{"compound": "Rb2MgCdF6", "space_group": "Fm-3m", "system": "neutral F interstitial, 30-atom cell", "method": "r²SCAN+D4", "total magnetic moment per cell [μ_B]": 1, "maximum atom-resolved spin moment [μ_B]": 0.477}
{"compound": "monoclinic Sr2CaZn9", "space_group": "C2/m", "method": "DFT (PBEsol)", "remark": "doubtful: it relaxed to a cell whose proportions differ from the given one's by over 8%", "lowest optical phonon frequency at Γ (imaginary shown as negative) [cm-1]": 66.70}
{"compound": "monoclinic ThZr2O6", "space_group": "C2/m", "method": "SG4", "electron effective mass m* [m_0]": 1.48}
{"compound": "trigonal Mg6PtAg2", "space_group": "P-3m1", "system": "(10-10) face, 8.1 Å thick layer", "method": "r2SCAN meta-GGA", "remark": "doubtful: the cells may differ in a second way, such as a distortion that only some of them made, so their differences needn't come from the stated change", "N(E) within ~0.2 eV of EF [states/eV per atom]": 0.415}
{"compound": "Mg2CuAs2O8", "space_group": "P-1", "system": "neutral O vacancy (site 4 of 4), 26-atom cell", "method": "r2SCAN meta-GGA", "total magnetic moment per cell [μ_B]": 2, "maximum atom-resolved spin moment [μ_B]": 0.690}
{"compound": "trigonal Au5In2Sb2", "space_group": "P-3m1", "system": "(10-11) face, 13.7 Å thick layer", "method": "DFT (PBEsol)", "calculated energy gap [eV]": 0.00}
{"compound": "tetragonal LaIrRhAs2", "space_group": "P4/nmm", "system": "(100) face, 8.6 Å thick layer", "method": "r2SCAN meta-GGA", "N(E) within ~0.2 eV of EF [states/eV per atom]": 0.466}
{"compound": "orthorhombic CaNi2P4", "space_group": "Fddd", "system": "(010) face, 4.6 Å thick layer", "method": "DFT (PBEsol)", "workfunction [eV]": 4.14}
{"compound": "orthorhombic Mo6C2AsP", "space_group": "Amm2", "method": "r²SCAN+D3(BJ)-ATM", "atomic volume [A^3/atom]": 13.1}
{"compound": "triclinic CuHgF5", "space_group": "P-1", "system": "neutral Hg_Cu, pure-element reservoirs, 28-atom supercell", "method": "HSE06 hybrid DFT", "remark": "doubtful: it includes the strain energy of another functional's geometry", "formation energy [eV]": 2.68}
{"compound": "Ti5Pd", "space_group": "P4/mmm", "system": "(110) surface, 8.2 Å film", "method": "MS1", "workfunction [eV]": 3.78}
{"compound": "rhombohedral Au2AgZn4", "space_group": "R-3m", "method": "DFT (PBEsol)", "enthalpy of formation [eV per atom]": -0.16}
{"compound": "trigonal ordered In0.25Al0.75P0.5Sb0.5", "space_group": "P3m1", "method": "DFT (PBEsol)", "enthalpy of formation [eV per atom]": -0.20}
{"compound": "rhombohedral Ca2AuO2Cl", "space_group": "R-3m", "method": "HISS", "calculated energy gap [eV]": 4.30}
{"compound": "LaPt4Ni", "space_group": "P-31m", "system": "neutral Pt vacancy (8-fold site), 36-atom cell, from the pure elements", "method": "DFT (PBEsol)", "formation energy [eV]": 2.30}
{"compound": "ilmenite-type ZnTiO3", "space_group": "R-3", "system": "Ag substituting for Ti, 1 in 8", "method": "vdW-DF-cx", "remark": "doubtful: it includes the strain energy of another functional's geometry", "ΔE_sub [eV]": 11.32}
{"compound": "monoclinic ordered Na0.5Li0.5VSe1.25S0.75", "space_group": "Cm", "method": "HSE06 hybrid DFT", "calculated density [g/cm³]": 4.710, "nearest-neighbor distance averaged over all atoms [Å]": 2.487, "unit-cell parameter a [Å]": 28.13, "unit-cell parameter b [Å]": 3.341, "lattice parameter c [Å]": 5.783, "conventional-cell β [deg]": 101.8}
{"compound": "rhombohedral ScIr2Ga4", "space_group": "R-3m", "system": "neutral Ir_Ga (10-fold site), pure-element reservoirs, 49-atom supercell", "method": "SevenNet-l3i5 (machine-learned potential)", "formation energy [eV]": 0.90}
{"compound": "Heusler GdPd2In", "system": "(110) face, 7.1 Å thick layer", "method": "HSE06 hybrid DFT", "N(E) within ~0.2 eV of EF [states/eV per atom]": 0.477, "spin polarization near the Fermi level [%]": -10.63, "maximum atom-resolved spin moment [μ_B]": 7.154}
{"compound": "rhombohedral K3LaBr6", "space_group": "R-3", "system": "(11-20) face, 12.4 Å thick layer", "method": "HSE06 hybrid DFT", "E_surf [J m-2]": 0.19}
{"compound": "gurimite (barium orthovanadate)", "system": "Lu_V, 1 out of 4", "method": "r2SCAN meta-GGA", "total magnetic moment per cell [μ_B]": 0.000}
{"compound": "monoclinic ordered Sb3Te0.5Se1.5", "space_group": "Pm", "method": "r2SCAN meta-GGA", "enthalpy of formation [eV per atom]": -0.10}
{"compound": "tetragonal GdCu2Ge2", "space_group": "I4/mmm", "method": "PET-OMat-S (machine-learned potential)", "remark": "without LO-TO splitting", "highest phonon wavenumber at q = 0 (without LO–TO splitting) [cm-1]": 251}
{"compound": "orthorhombic ScIn2N3", "space_group": "Immm", "system": "(010) face, 4.6 Å thick layer", "method": "HSEsol", "calculated Eg^dir [eV]": 1.476}
{"compound": "rhombohedral CdZn2S3", "space_group": "R3m", "method": "r²SCAN+D4", "calculated Eg^dir [eV]": 2.063}
{"compound": "tetragonal Y4Au3Zn", "space_group": "P4/mmm", "system": "neutral V_Au (8-fold site), pure-element reservoirs, 32-atom supercell", "method": "PET-MAD-S 1.6 (machine-learned potential)", "formation energy [eV]": 2.17}
{"compound": "Y4CuIn", "space_group": "P21/m", "system": "(010) surface, 7.0 Å film", "method": "DFT (PBEsol)", "N(E) within ~0.2 eV of EF [states/eV per atom]": 1.303}
{"compound": "rhombohedral Sr2AsCl", "space_group": "R-3m", "method": "DFT (PBEsol)", "harmonic mean of the directional hole effective masses [m_0]": 0.562, "G_VRH [GPa]": 18.87, "VRH Young's modulus [GPa]": 47.05, "C11 [GPa]": 64.74, "C12 [GPa]": 20.85}
{"compound": "La3Pt2Ge4", "space_group": "C2/m", "system": "(010) surface, 6.5 Å film", "method": "HSE06 hybrid DFT", "remark": "doubtful: it includes the strain energy of another functional's geometry", "E_surf [J m-2]": 1.21}
{"compound": "B-Ta2O5", "space_group": "C2/c", "system": "(001) surface, 13.4 Å film", "method": "SevenNet-l3i5+D3(BJ) (machine-learned potential)", "E_surf [J m-2]": 1.71}
{"compound": "rhombohedral ordered Sn0.5Ge0.5Se0.5Te0.5", "space_group": "R3m", "system": "(010) face, 6.3 Å thick layer", "method": "AM05", "ionization energy [eV]": 4.44}
{"compound": "SrCa2Al", "space_group": "P4mm", "system": "(110) surface, 10.9 Å film", "method": "rMS-RPBEl", "N(E) within ~0.2 eV of EF [states/eV per atom]": 0.832}